First-principles data

According to r2SCAN, orthorhombic V-Ni-Ir compound VNi₂Ir in No. 59 has a spin polarisation of the current, negative for the minority spin of 27 %, a lowest plasma frequency of any direction of 1.75 eV, a highest plasma frequency of any direction of 2.97 eV, a resistivity times mean free path of 17.7 10⁻¹⁶ Ω m², a resistivity times mean free path, along the best axis of 13.8 10⁻¹⁶ Ω m² and a resistivity times mean free path, along the worst axis of 35.4 10⁻¹⁶ Ω m².
According to r2SCAN+rVV10, YAgBi2 in P4/nmm has a spin polarisation of the current, negative for the minority spin of 0.0 %, a root-mean-square Fermi velocity of 8.83 10⁵ m/s, a lowest plasma frequency of any direction of 2.93 eV, a resistivity times mean free path of 22.1 10⁻¹⁶ Ω m², a resistivity times mean free path, along the best axis of 18.1 10⁻¹⁶ Ω m² and a resistivity times mean free path, along the worst axis of 39.7 10⁻¹⁶ Ω m².
At the r2SCAN+rVV10 level, hexagonal InMoS₂ (indium molybdenum sulfide) in No. 187 shows a spin polarisation of the current, negative for the minority spin of 0.0 %, a root-mean-square Fermi velocity of 7.92 10⁵ m/s, a lowest plasma frequency of any direction of 3.90 eV, a resistivity times mean free path of 14.9 10⁻¹⁶ Ω m², a resistivity times mean free path, along the best axis of 14.2 10⁻¹⁶ Ω m² and a resistivity times mean free path, along the worst axis of 16.6 10⁻¹⁶ Ω m².
According to r2SCAN+rVV10, hexagonal Pd-In compound PdIn in No. 191 has a spin polarisation of the current, negative for the minority spin of 0.0 %, a root-mean-square Fermi velocity of 7.81 10⁵ m/s, a lowest plasma frequency of any direction of 3.49 eV, a resistivity times mean free path of 13.8 10⁻¹⁶ Ω m², a resistivity times mean free path, along the best axis of 6.8 10⁻¹⁶ Ω m² and a resistivity times mean free path, along the worst axis of 28.0 10⁻¹⁶ Ω m².
At the r2SCAN level, tetragonal Y₃Pd₉B₂ (yttrium palladium boride) in No. 123 shows a spin polarisation of the current, negative for the minority spin of 0.0 %, a lowest plasma frequency of any direction of 2.20 eV, a highest plasma frequency of any direction of 3.44 eV, a resistivity times mean free path of 17.9 10⁻¹⁶ Ω m², a resistivity times mean free path, along the best axis of 15.0 10⁻¹⁶ Ω m² and a resistivity times mean free path, along the worst axis of 29.4 10⁻¹⁶ Ω m².
At the PBEsol level, MoNiP2 in P63/mmc shows a spin polarisation of the current, negative for the minority spin of 0.0 % and a ratio of the highest to the middle plasma frequency of 1.0.
According to r2SCAN+rVV10, LiB2C2 in P-3m1 has a spin polarisation of the current, negative for the minority spin of 0.0 %, a root-mean-square Fermi velocity of 7.23 10⁵ m/s, a lowest plasma frequency of any direction of 5.49 eV, a resistivity times mean free path of 9.6 10⁻¹⁶ Ω m², a resistivity times mean free path, along the best axis of 8.4 10⁻¹⁶ Ω m² and a resistivity times mean free path, along the worst axis of 13.7 10⁻¹⁶ Ω m².
At the r2SCAN level, tetragonal LuNi₂Si₂ (lutetium nickel silicide) in No. 139 shows a spin polarisation of the current, negative for the minority spin of 0.0 %, a lowest plasma frequency of any direction of 4.65 eV, a highest plasma frequency of any direction of 6.06 eV, a resistivity times mean free path of 9.8 10⁻¹⁶ Ω m², a resistivity times mean free path, along the best axis of 7.5 10⁻¹⁶ Ω m² and a resistivity times mean free path, along the worst axis of 11.5 10⁻¹⁶ Ω m².
According to r2SCAN, tetragonal CsAuCl₃ (cesium gold chloride) in No. 127 has a spin polarisation of the current, negative for the minority spin of 0.0 %, a lowest plasma frequency of any direction of 0.63 eV, a highest plasma frequency in r2SCAN of 5.06 eV, a resistivity times mean free path of 55.4 10⁻¹⁶ Ω m², a resistivity times mean free path, along the best axis of 19.1 10⁻¹⁶ Ω m² and a root-mean-square Fermi velocity of 9.93 10⁵ m/s.
According to r2SCAN+rVV10, hexagonal BiNbS₂ (bismuth niobium sulfide) in No. 187 has a spin polarisation of the current, negative for the minority spin of 0.0 %.
According to r2SCAN+rVV10, AlB2-type niobium diboride has a spin polarisation of the current, negative for the minority spin of 0.0 %, a root-mean-square Fermi velocity of 8.99 10⁵ m/s, a lowest plasma frequency of any direction of 8.61 eV, a resistivity times mean free path of 6.1 10⁻¹⁶ Ω m², a resistivity times mean free path, along the best axis of 5.9 10⁻¹⁶ Ω m² and a resistivity times mean free path, along the worst axis of 6.1 10⁻¹⁶ Ω m².
According to r2SCAN, Nb2SnC MAX phase in P63/mmc has a spin polarisation of the current, negative for the minority spin of 0.0 %, a lowest plasma frequency of any direction of 3.82 eV, a highest plasma frequency of any direction of 6.06 eV, a resistivity times mean free path of 11.8 10⁻¹⁶ Ω m², a resistivity times mean free path, along the best axis of 9.7 10⁻¹⁶ Ω m² and a resistivity times mean free path, along the worst axis of 20.8 10⁻¹⁶ Ω m².
At the r2SCAN level, tetragonal V₂FeH₂ (vanadium iron hydride) in No. 139 shows a spin polarisation of the current, negative for the minority spin of 0.0 %, a lowest plasma frequency of any direction of 1.04 eV, a highest plasma frequency of any direction of 2.94 eV, a resistivity times mean free path of 19.6 10⁻¹⁶ Ω m², a resistivity times mean free path, along the best axis of 13.9 10⁻¹⁶ Ω m² and a resistivity times mean free path, along the worst axis of 102.1 10⁻¹⁶ Ω m².
According to r2SCAN, hexagonal KTiS₂ (potassium titanium sulfide) in No. 194 has a spin polarisation of the current, negative for the minority spin of 0.0 %, a lowest plasma frequency of any direction of 0.02 eV, a highest plasma frequency of any direction of 1.83 eV, a resistivity times mean free path of 56.4 10⁻¹⁶ Ω m², a resistivity times mean free path, along the best axis of 37.6 10⁻¹⁶ Ω m² and a root-mean-square Fermi velocity of 2.51 10⁵ m/s.
At the r2SCAN level, tetragonal Ti₂TcH₂ (titanium technetium hydride) in No. 139 shows a spin polarisation of the current, negative for the minority spin of 0.0 %.
According to r2SCAN+rVV10, tetragonal Mg₂NiPtSb₂ (magnesium nickel platinum antimonide) in No. 115 has a spin polarisation of the current, negative for the minority spin of 0.0 %.